First-principles data

| Formula | Symmetry | Case | Method | Remark | Result |
|---|---|---|---|---|---|
| MoTe2 | - | sheet | HSE06 | - | ionization potential 5.3 eV |
| As2GaIn5N4 | P1, #1 | Ge substitutional on As (next to 1 Ga and 3 In), 1 in 4 | PBEsol | - | substitutional energy 0.8 eV |
| Ga4NP2Sb | P3m1, #156 | - | SOGGA | doubtful: it includes the strain energy of another functional's geometry | formation energy -0.1 eV per atom |
| (0 1 0)-oriented Ru3Sc2Si3Ti surface | Amm2, #38 | 5.8 Å film | HSE12 | doubtful: it includes the strain energy of another functional's geometry | surface energy 2.5 J/m² |
| Hf2Pt9Sc | P4/mmm, #123 | neutral O interstitial, 24-atom cell | PBEsol | - | DOS within ~0.4 eV of E_F 0.435 states/eV per atom |
| Mo4V3 | R-3, #148 | Re substitutional on Mo (next to 2 Mo and 6 V), 1 in 16 | MS1 | doubtful: it includes the strain energy of another functional's geometry | substitutional energy -0.6 eV |
| Fr2Ga3 | Fmmm | Sn substituting for Ga (5-fold site), 1 in 18 | mBEEF | doubtful: it includes the strain energy of another functional's geometry | substitutional energy 0.3 eV |
| N3Nb2Ti | P-6m2, #187 | - | PET-MAD-S 1.6 (machine-learned potential) | - | elastic stiffness constant C44 168.0 GPa; Poisson's ratio ν_H in the Hill approximation 0.188 |
| N2WZr | P-6m2, #187 | neutral native W interstitial, 32-atom cell, from the pure elements | r²SCAN | doubtful | formation energy E_f 3.8 eV |
| Cd7STe6 | R3m, #160 | Al substitutional on Cd (site 5 of 7), 1 in 21 | PET-OMat-S+D3(BJ) (machine-learned potential) | - | substitutional energy 0.0 eV |
| (1 0 0)-oriented Al2Cu2Zn surface | Pmmn, #59 | 6.1 Å film | r²SCAN+rVV10 | - | DOS within ~0.2 eV of E_F 0.338 states/eV per atom |
| Ge3O18Pb2Si5 | Pm, #6 | - | r²SCAN | doubtful: the cell and its end members may not have kept one structure | ΔH_mix relative to PbSi4O9 (P-6c2) and PbGe4O9 (P-6c2) 21.31 meV atom⁻¹ |
| CrFe3Ta2 | R-3m, #166 | vanadium substitutional on Cr, 1 in 4 | PBEsol | - | DOS within ~0.4 eV of E_F 1.265 states/eV per atom; near-E_F spin polarization -10.73 %; net spin magnetisation per cell 5.583 μB; maximum local spin moment 0.577 μB |
| CaSiF6 | R-3 | neutral Ca vacancy, 32-atom cell | DD-r²SCANH | - | net spin magnetisation per cell 2 μB |
| Mo2S5Se3V2 | Pm, #6 | Sb substitutional on vanadium (next to 1 S and 5 Se), 1 in 4 | r²SCAN+D3(BJ) | doubtful | net spin magnetisation per cell 1.432 μB |
| AsCoSc2 | Amm2, #38 | - | r²SCAN+rVV10 | - | DOS within ~0.2 eV of E_F 0.684 states/eV per atom; average band velocity magnitude at E_F 2.043 10⁵ m/s |